Calculated properties

crystal & space group & system & functional & remark & result \\
\hline
clean rhodium (111) surface & - & reaction F* + H* → HF (ligand's removal by adsorbed hydrogen; following HF → F* + H*), 0.99 nm² slab cell & transition-state theory on rev-vdW-DF2//r2SCAN+rVV10 & not checked against measurements; its electronic state is in doubt; r2SCAN+rVV10's magnetism here may be an artefact & common logarithm of the reaction rate constant over the barrier (s⁻¹) at T = 100 °C 3.9; common logarithm of the reaction rate constant over the barrier (s⁻¹) at T = 200 °C 5.9; common logarithm of the reaction rate constant over the barrier (s⁻¹) at T = 300 °C 7.3; common logarithm of the reaction rate constant over the barrier (s⁻¹) at T = 400 °C 8.2 \\
an extra Ga atom in phosphosilicate glass with one P to eight Si & - & Fermi level at mid-gap & r2SCAN meta-GGA & not checked against measurements; the glass is a bond-switching model & q of the most stable charge state 1 e \\
α-cristobalite SiO2(101) surface with 4.9 single silanol groups per nm² & - & band of the O-H stretch of hydrogen-bonded OH bonded to Si (2 modes per cell) at the reacting site before the step Hf-O-H* + SiCl4 → Hf-O-SiCl3* + HCl (earlier: HfCl4 binds at O-H and loses Cl as HCl, then H2O replaces the grafted group's Cl with OH, releasing HCl (three times)), lateral cell size 1.6 nm² & DFT (PBEsol) & such values missed their lab check in r2SCAN+rVV10 & intensity-weighted ⟨ν̃_harm⟩ 3069 cm⁻¹ \\
TaN (tantalum nitride) & P-6m2 & (0001) surface plane, structure type: WC, slab: 17.3 Å, cell: 1×1 (relaxed), plane spacing at cut: 1.44 Å, terminations: Ta (one side) and N (other side) & r2SCAN meta-GGA & r2SCAN probably overstates the clean faces' magnetism & WF (on the side cut with Ta outermost) 5.18 eV; WF (on the side cut with N outermost) 6.41 eV \\